Calculated properties

According to r²SCAN, the monoclinic Bi3AsSe3(010) surface [#11] (thickness t = 10.5 Å) has an electron affinity χ of 4.5 eV.
According to r2SCAN+D3(BJ), the rhombohedral diindium tritelluride(0001) surface [#167] (thickness t = 6.7 Å) has an electron affinity χ of 4.9 eV.
According to r²SCAN, the rhombohedral ScYN2(10-10) surface [#166] (thickness t = 3.8 Å) has an electron affinity χ of 1.7 eV.
At the AM05 level, phosphorus-site arsenic in a sheet of RhPCl2 (1 out of 9) (remark: doubtful) shows an electron affinity χ of 5.0 eV.
At the r²SCAN level, a freestanding sheet of TlLaI shows an electron affinity χ of 3.5 eV.
At the rVV10 level, a freestanding sheet of monoclinic ordered Hf0.6Zr0.4S1.8Te0.2 [#8] (layer count 2) (remark: doubtful) shows an electron affinity χ of 5.2 eV.
At the r2SCAN+D3(BJ) level, a freestanding sheet of trigonal stannic oxide [#164] (layer count 1) shows an electron affinity χ of 5.3 eV. As measured, SnO2 (P42/mnm) has an electron affinity of 4.8 eV.
According to HSE06, the trigonal Ag2CaS2(11-20) surface [#164] (thickness t = 6.2 Å) has an electron affinity χ of 3.3 eV.
At the sX-LDA level, the orthorhombic HgCd2SSe2(010) surface [#36] (thickness t = 3.7 Å) shows an electron affinity χ of 4.1 eV.
According to TASK, the monoclinic Pb3SSe2(010) surface [#11] (thickness t = 8.5 Å) has an electron affinity χ of 2.5 eV.
According to LDA, the monoclinic Cd2SrK2O4(010) surface [#12] (thickness t = 3.7 Å) has an electron affinity χ of 2.0 eV.
According to rVV10, the rhombohedral FrICl2(11-20) surface [#166] (thickness t = 9.5 Å) has an electron affinity χ of 3.7 eV.
According to HSE06, the tetragonal zinc carbodiimide(110) surface [#122] (thickness t = 6.2 Å) (remark: doubtful: the cells may differ in a second way, such as a distortion that only some of them made, so their differences needn't come from the stated change) has an electron affinity χ of 2.2 eV.
According to MS1, a freestanding sheet of rhombohedral PtSSe [#166] (layer count 1) (remark: doubtful) has an electron affinity χ of 3.9 eV.
According to r²SCAN, copper-site gold in a sheet of CrCu2S4 (1 out of 8) has an electron affinity χ of 5.2 eV.
At the r2SCAN+D3(BJ)-ATM level, the (100) surface of In4AlP3Sb2 [I-4m2] (6.4 Å film) shows an electron affinity χ of 4.6 eV.